First-principles data

* Al6Cu3Ir (P3m1), (11-20) surface plane, 4.1 Å thick layer: PBEsol surface energy 1.50 J/m²
* N3Y4 (I4/mmm), (100) surface plane, 4.9 Å thick layer: SOGGA (remark: doubtful: it includes the strain energy of another functional's geometry) surface energy 1.11 J/m²
* MnP-type RhSb, (001) surface plane, 15.8 Å thick layer: PET-OMAD-S (machine-learned potential) surface energy 1.10 J/m²
* Mg4GaSn5 (P4/mmm), (110) surface, 9.4 Å film: r2SCAN+D3(BJ)-ATM surface energy 0.55 J/m²